According to rev-vdW-DF2, PdTeO3 (P21/m) (+2% biaxial strain in the (001) plane) has a median of the optical transition energies of 4.369 eV, a ΔE vs. the undeformed cell of 1.289 meV/atom and a mean in-plane stress (negative in compression) of 0.810 GPa.

At the PET-OMAD-S (machine-learned potential) level, tetragonal CdRh6Ir (P4/mmm) (keeping the IrRh6Zn lattice) shows a bulk elastic modulus of 311 GPa.